First-principles data

HSE06 gives Re incorporated on the Ga sublattice (ReGa) in wurtzite gallium mononitride (P6₃mc) (charge +1, spin 1/2, about Cs symmetry, nucleus: Ga with 4 N at 1.93 to 1.98 Å, 3.25 Å from the atom with the most spin, mean of 2 alike) (remark: the isotropic part lacks core polarization) a smallest-magnitude principal value of the ⁶⁹Ga hyperfine tensor of -8.23 MHz, a ⁶⁹Ga principal hyperfine coupling constant (second largest in magnitude) of -8.72 MHz and a largest-magnitude principal value of the ⁶⁹Ga hyperfine tensor of -9.96 MHz.
HSE06 predicts that a S–vacancy defect pair (SO–VO) in β-gallium sesquioxide (C2/m) (charge +1, spin 1/2, on the O site with 3 Ga at a mean 1.91 Å and the O site with 3 Ga at a mean 1.91 Å, about C1 symmetry, nucleus: Ga with 5 O at 1.90 to 2.05 Å, 3.43 Å from the atom with the most spin) (remark: this charge is never the stable one; the isotropic part lacks core polarization) has a smallest-magnitude principal value of the ⁶⁹Ga hyperfine tensor of 194 MHz, a ⁶⁹Ga principal hyperfine coupling constant (second largest in magnitude) of 195 MHz and a largest-magnitude principal value of the ⁶⁹Ga hyperfine tensor of 234 MHz.